First-principles data

At the DFT (PBEsol) level, CdInAsS (R3m) (remark: doubtful: the gap is so narrow that the bands may be crossed or inverted) shows a computed minimum direct energy gap of 0.036 eV.
At the HSE06 hybrid DFT level, CuScSiTe$_{4}$ (I$\bar{4}$) shows a computed band gap E$_{g}$ of 1.51 eV.
According to r2SCAN meta-GGA, Zr3Pd4Sb4 (I-42m) has a volume of 22.9 Å3/atom.
According to HSE06 hybrid DFT, CoMnO$_{3}$ (R$\bar{3}$) has a ΔE$_{f}$ of -1.67 eV/atom.
At the DFT (PBEsol) level, B1 sodium chloride shows a Voigt–Reuss–Hill shear modulus of 15.26 GPa, a Hill-averaged Young's modulus of 38.29 GPa, an elastic constant C$_{11}$ of 55.26 GPa, an elastic constant C$_{12}$ of 11.34 GPa and an elastic constant C$_{44}$ of 11.92 GPa. Experimentally, it has a shear modulus of 15 GPa (300 K), a Young's modulus of 40 GPa (polycrystal, hot forged), a C11 of 48.6 GPa (single crystal, 298 K), a C12 of 12.4 GPa (single crystal, 298 K, adiabatic) and a C44 of 13 GPa (rock-salt, 298 K).
According to HSE06 hybrid DFT, Sc$_{2}$Au$_{3}$Ag (P4mm) has a computed band gap E$_{g}$ of 0.00 eV.
At the DFT-LDA level, Li$_{2}$CdGeSe$_{2}$Te$_{2}$ (Fmm2) (+2% equibiaxial strain in (010)) shows a volume of 26.6 Å3/atom.
According to mBEEF, Bi$_{2}$O$_{2}$S (bismuth oxysulfide) (Pnnm) (under 4 GPa) has a volume of 17.3 Å3/atom.
At the WC level, SrMgAgSn2 (I-4m2) shows a volume of 26.0 Å3/atom.
At the AM05 level, Rb2Ag2SeTe (P-6m2) (remark: doubtful: it includes the strain energy of another functional's geometry) shows a ΔE$_{f}$ of -0.61 eV/atom.
According to DFT (PBEsol), CsLaTe$_{2}$ (R3m) (-2.4% uniaxial deformation along [11$\bar{2}$0]) has a volume of 41.3 Å3/atom.
According to DFT (PBEsol), Li2YSbTe3Se (Pm) has a volume of 26.3 Å3/atom.